Computed values

gas-phase ion-pair formation e⁻ + CH2NHMe → CH3NHCH⁺ + H⁻ + e⁻, parent molecule: methylaminomethyl radical | PBE0-D3(BJ)//ωB97X-D3(BJ) (remark: not checked against measurements) | reaction threshold energy from thermochemistry at 0 K 10.23 eV
dipolar dissociation (DD) channel e⁻ + GeH2I2 → I⁻ + [GeH2I]⁺ + e⁻ (gas phase) | PBE0-D3(BJ)//ωB97X-D3(BJ) (remark: not checked against measurements) | reaction threshold energy from thermochemistry at 0 K 7.47 eV
the gas-phase dissociative electron attachment e⁻ + Ti(OMe)2 → Ti(OMe)⁻ + OCH3 | B2GP-PLYP-D3(BJ)//ωB97X-D3(BJ) (remark: not checked against measurements) | reaction threshold energy from thermochemistry at 0 K 4.42 eV
the gas-phase dissociative ionization e⁻ + CH2(SiCl3)2 → SiCl3CH2SiCl2 + Cl⁺ + 2 e⁻, parent molecule: bis(trichlorosilyl)methane | r2SCAN-D4//ωB97X-D3(BJ) (remark: not checked against measurements) | reaction threshold energy from thermochemistry at 0 K 17.67 eV